With BEEF-vdW on rev-vdW-DF2 geometries, we obtain for an ordered monolayer of the carboxylic acid C5H10O2 (R-COOH → RCOO* + ½ H2, R = butyl) on (110) face of bare niobium (4.34 molecules/nm², 1 per cell) (remark: this kind of calculation missed its lab check; such changes were mostly too negative; a carboxylate has bent over, and binds through its carbon too) a change in work function on coating of -1.08 eV.